DFT results

Within PBE+D3, a 2D sheet of ordered In0.5Ga0.5Te (remark: doubtful) is found to have a VBM depth below vacuum of 5.4 eV.
A 2D sheet of molybdenum trichloride (+3.6% equibiaxial in-plane strain) was studied in GGA-PBEsol, where its VBM depth below vacuum equals 5.3 eV.
Within r²SCAN+rVV10, a 2D sheet of ReTaS4 is found to have a VBM depth below vacuum of 5.9 eV.
Within HSE03, a 2D sheet of Bi2BaTe4 (with the lattice vectors of PbBi2Te4) is found to have a VBM depth below vacuum of 5.9 eV.
Within GGA-PBEsol, a sheet of WSSe (-2.4% biaxial strain in its plane) (remark: doubtful) is found to have a VBM depth below vacuum of 5.7 eV.
Within GGA-PBE, a sheet of AlIn4GaTe3Se3 (+0.75% biaxial strain in its plane) (remark: doubtful) is found to have a VBM depth below vacuum of 5.4 eV.
A 2D sheet of zinc oxide was studied in HSE06 hybrid DFT, where its VBM depth below vacuum equals 5.7 eV.
Within GGA-PBEsol, a 2D sheet of cadmium fluoride is found to have a VBM depth below vacuum of 8.7 eV.